Compound, Space group, Method, Result
Tl3Zr2Br9, No. 176, HSE, theoretical E_g (direct) 1.53 eV; theoretical fundamental gap including spin–orbit effects 1.44 eV
CsSrRu4As4, No. 123, GGA-PBEsol, V/N 21.3 Å^3/atom
BaSrCaP2, No. 156, r²SCANh, net magnetic moment μ 0.00 μB per atom
ScSI, No. 59, GGA-PBE, net magnetic moment μ 0.00 μB per atom